{"formula": "BiSbSe3", "sg": "Pmn21", "xc": "rVV10", "computed widest gap near the Fermi level [eV]": 0.699, "computed gap between filled and empty levels [eV]": 0.699}
{"formula": "WCo2Al", "sg": "P4/mmm", "case": "(110) surface, 7.6 Å film", "xc": "r²SCAN+rVV10", "surface energy [J/m²]": 3.4}
{"formula": "NbVC", "sg": "C2/m", "xc": "DFT (PBEsol)", "density of states within about 0.2 eV of the Fermi level [states/eV per atom]": 0.597}
{"formula": "Ca3Mg2Al7", "case": "(100) slab, approximately 14 Å thick, indexed in the ordered unit cell, with Ga on the outermost Al sites", "xc": "DFT (LDA)", "remark": "doubtful: a label or description may not fit the structure that was computed", "work function [eV]": 3.5}